First-principles data

We ran PBEsol on r²SCAN+rVV10 geometries on perovskite CaTiO3 with 1 K for Ca and 1 Nb for Ti per 8 formula units (one quasi-random cell, stress-free, space group P1, pseudocubic axes a ≤ b ≤ c) (remark: not checked against measurements) and found that its a-axis Born effective charge averaged over the Ca atoms is 2.44 e, its mean Ca BEC along b is 2.43 e, its site-averaged BEC of Ca along c is 2.51 e, its a-axis Born effective charge averaged over the K atoms is 1.15 e, its mean K BEC along b is 1.21 e and its site-averaged BEC of K along c is 1.10 e.
When perovskite CaTiO3 with 1 K for Ca and 1 Ta for Ti per 8 formula units (one quasi-random cell, stress-free, space group P1, pseudocubic axes a ≤ b ≤ c) is calculated with PBEsol on r²SCAN+rVV10 geometries (remark: not checked against measurements), the a-axis Born effective charge averaged over the Ca atoms is 2.44 e, the mean Ca BEC along b is 2.43 e, the site-averaged BEC of Ca along c is 2.50 e, the a-axis Born effective charge averaged over the K atoms is 1.15 e, the mean K BEC along b is 1.21 e and the site-averaged BEC of K along c is 1.09 e.
We ran PBEsol on r²SCAN+rVV10 geometries on Ba-substituted rocksalt CaO (1 Ba_Ca per 16-f.u. cell) (stress-free, space group Im-3m, pseudocubic axes a ≤ b ≤ c) (remark: not checked against measurements) and found that its a-axis Born effective charge averaged over the Ca atoms is 2.36 e, its mean Ca BEC along b is 2.36 e, its site-averaged BEC of Ca along c is 2.36 e, its a-axis Born effective charge averaged over the Ba atoms is 2.79 e, its mean Ba BEC along b is 2.79 e and its site-averaged BEC of Ba along c is 2.79 e.